We ran PET-MAD-S 1.6 (machine-learned potential) on Sc₆Co₃AsP₂ (C2, no. 5) (at 10 gigapascals) and found that its average volume per atom is 15.4 Å³/atom.
When Fe3In4 (C2/m) is calculated with PET-OMat-S (machine-learned potential), the average volume per atom is 19.5 Å³/atom.